## stannite Cu₂ZnSiSe₄, free carriers (electrons)
r2SCAN+SOC results
remark: The undoped crystal's own electrons and holes change the coefficient by 10 μV/K or more up to 10¹⁸ per cm³ at 900 K, and the second set's often at heavier doping and lower temperature too. Those values hang on the gap, and on giving electrons and holes the same relaxation time. r2SCAN usually makes a gap too narrow. HSE06 gives these bands a gap of 1.50 eV
S at carrier concentration 1e+18 cm⁻³ and T = 900 K: -382 μV/K
S at carrier concentration 1e+19 cm⁻³ and T = 900 K: -230 μV/K
S at carrier concentration 1e+20 cm⁻³ and T = 900 K: -133 μV/K